barium indium oxide Ba₁₂In₃O₄ (space group Im-3) by r²SCAN+rVV10 -> formation energy per atom -1.4 eV per atom
tungsten tetraboride (space group P6₃/mmc) by DFT (r2SCAN) -> density 9.13 g cm⁻³, formation energy with respect to competing phases 8 meV/atom, E_coh 6.79 eV per atom, N(EF) 0.09 per eV per atom
GeSi₇ (space group P-43m), carbon interstitial defect (Cᵢ) by DFT (r2SCAN) -> C binding energy (one added atom) -3.37 eV, volume change on inserting one C atom 9.2 Å3, net cell magnetic moment change ΔM for one added C atom 0.00 μB
copper magnesium gallium sulfide CuMg₂GaS₄ (space group I-42m) by hybrid DFT (HSE06) -> calculated energy band gap 3.0 eV
Hf₃CS₃ (space group P2₁/m) by DFT (r2SCAN) -> net magnetic moment μ 0.0 μ_B/atom
V₂GaN MAX phase by DFT (r2SCAN) -> formation energy per atom -0.9 eV per atom
Y-Pd-Cu compound YPd₈Cu₄ (space group I4/mmm) by DFT (r2SCAN) -> density 10.26 g cm⁻³, formation energy with respect to competing phases 12 meV/atom, E_coh 4.37 eV per atom, N(EF) 0.41 per eV per atom
Ca8Zr3RuO16 (space group C2/m) by DFT (r2SCAN) (remark: the magnetic order is undecided) -> maximum local magnetic moment 1.15 μB, magnetisation μ0M 0.06 T, energy change from FM to the most stable non-FM ordering -1 meV per magnetic atom
Lu2MoO6 (space group C2/c), (110) surface by band alignment (HSE06, as a correction to r²SCAN) (remark: about 1.5 eV less on a face of like energy) -> valence-band discontinuity ΔEv seen by holes from cubic SiC (HSE06 hybrid functional) 2.47 eV
yttrium hafnium fluoride YHfF₇ (space group P2₁) by DFT (r2SCAN) -> hole polaron level above the VBM 4.39 eV, EST (hole) 2.077 eV
tetragonal lead tellurite by hybrid DFT (HSE06) -> calculated Eg (direct) 4.04 eV
Zr-Ni-Au compound ZrNiAu (space group Pnma) by DFT (r2SCAN) -> bulk modulus 165 GPa